Simulation summary

Within r2SCAN meta-GGA, the Σ5 (310)[001] symmetric tilt grain boundary in bcc Mo (pulled along its normal at 0 K with the lateral lattice held, 26-site bicrystal 3.2 Å across at its narrowest with boundaries 13 Å apart, 450 eV cutoff, strain counted from the clean bicrystal's length) is found to have a distance between the Mo-Mo neighbours that the load stretches most (at 0% strain) of 2.53 Å and a centre-to-nearest-nucleus radius of the biggest void at 0% elongation of 2.1 Å.